Simulation summary

We ran rVV10 on triclinic As2OS2 (P1) (remark: without LO-TO splitting) and found that its ω_max(Γ) is 659 cm^-1.

When cubic SrNiSi (P213) is calculated with PBEsol (remark: without LO-TO splitting), the ω_max(Γ) is 370 cm^-1.

When La3GeS2 (P-3m1) is calculated with PET-OMat-S (machine-learned potential) (remark: without LO-TO splitting), the ω_max(Γ) is 226 cm^-1.

We ran PET-OMAD-S (machine-learned potential) on Pd3Se4 (C2/m) (remark: without LO-TO splitting) and found that its ω_max(Γ) is 214 cm^-1.

We ran Stillinger-Weber (force field) on trigonal Cd2Hg2SSe3 (P3m1) (remark: without LO-TO splitting) and found that its ω_max(Γ) is 341 cm^-1.

When CdSbI (P21/m) is calculated with rVV10 (remark: without LO-TO splitting), the ω_max(Γ) is 173 cm^-1.

We ran LDA+U on CoTeI (C2/m) (remark: without LO-TO splitting) and found that its ω_max(Γ) is 267 cm^-1.

We ran SG4 on orthorhombic Li2SrAsH (Cmcm) (remark: without LO-TO splitting) and found that its ω_max(Γ) is 1052 cm^-1.

We ran MACE-MPA-0 (machine-learned potential) on rhombohedral Sr2FeAuO6 (R-3) (remark: not the ground state; without LO-TO splitting) and found that its ω_max(Γ) is 551 cm^-1.

When monoclinic TaMo3ReS10 (Cm) is calculated with PET-MAD-S 1.6+D3(BJ) (machine-learned potential) (remark: without LO-TO splitting), the ω_max(Γ) is 420 cm^-1.

We ran PBEsol on tetragonal BaLa2Zn3 (P4/mmm) (remark: without LO-TO splitting) and found that its ω_max(Γ) is 122 cm^-1.

When tetragonal Zn3Se2Te (I-4m2) is calculated with Stillinger-Weber (force field) (remark: without LO-TO splitting), the ω_max(Γ) is 324 cm^-1.

When orthorhombic Cs2Te3 (Immm) is calculated with PET-MAD-S 1.6 (machine-learned potential) (remark: without LO-TO splitting), the ω_max(Γ) is 120 cm^-1.

We ran PBEsol on cubic TaV2Ru (F-43m) (remark: without LO-TO splitting) and found that its ω_max(Γ) is 282 cm^-1.

When Ta2W2Mo (R-3m) is calculated with MACE-MPA-0 (machine-learned potential) (remark: without LO-TO splitting), the ω_max(Γ) is 215 cm^-1.

We ran PET-OMAD-S (machine-learned potential) on monoclinic Ba3CuIn (C2/m) (remark: without LO-TO splitting) and found that its ω_max(Γ) is 162 cm^-1.

When tetragonal Co4NiAl5 (P4/mmm) is calculated with MEAM (force field) (remark: without LO-TO splitting), the ω_max(Γ) is 412 cm^-1.

When monoclinic SrTeO4 (C2/c) is calculated with PBEsol (remark: without LO-TO splitting), the ω_max(Γ) is 774 cm^-1.

We ran PBEsol on cubic YScPd2 (Fm-3m) (remark: without LO-TO splitting) and found that its ω_max(Γ) is 206 cm^-1.

When cubic FrRbMnF6 (F-43m) is calculated with PBEsol (remark: without LO-TO splitting), the ω_max(Γ) is 603 cm^-1.

When VW8Mo4 (R-3m) is calculated with PBEsol (remark: without LO-TO splitting), the ω_max(Γ) is 284 cm^-1.

We ran rVV10 on trigonal MnSbTe (P3m1) (remark: without LO-TO splitting) and found that its ω_max(Γ) is 215 cm^-1.

We ran PET-OMat-S (machine-learned potential) on orthorhombic Sc3Ir2Cu (Cmmm) (remark: without LO-TO splitting) and found that its ω_max(Γ) is 262 cm^-1.

We ran MACE-MPA-0 (machine-learned potential) on MgIrZn2 (I4/mmm) (remark: without LO-TO splitting) and found that its ω_max(Γ) is 266 cm^-1.

When Mg3Pd2In (P4/mmm) is calculated with PBEsol (remark: without LO-TO splitting), the ω_max(Γ) is 286 cm^-1.

We ran PBEsol on trigonal YHf2N3 (P-3m1) (remark: without LO-TO splitting) and found that its ω_max(Γ) is 534 cm^-1.

When TiSnS4 (Imma) is calculated with PET-MAD-S 1.6 (machine-learned potential) (remark: without LO-TO splitting), the ω_max(Γ) is 364 cm^-1.

When monoclinic Zr6MoAg (C2/m) is calculated with PET-OMat-S (machine-learned potential) (remark: without LO-TO splitting), the ω_max(Γ) is 180 cm^-1.

When LaSc5Zn4 (P4/mmm) is calculated with MACE-MPA-0 (machine-learned potential) (remark: without LO-TO splitting), the ω_max(Γ) is 178 cm^-1.

When La2ScAg (P4mm) is calculated with PBEsol (remark: without LO-TO splitting), the ω_max(Γ) is 159 cm^-1.

We ran PET-MAD-S 1.6 (machine-learned potential) on orthorhombic ScAuSnS2Se (Cmcm) (remark: without LO-TO splitting) and found that its ω_max(Γ) is 332 cm^-1.

When monoclinic La5Ir2Zn5 (C2/m) is calculated with PBEsol (remark: without LO-TO splitting), the ω_max(Γ) is 212 cm^-1.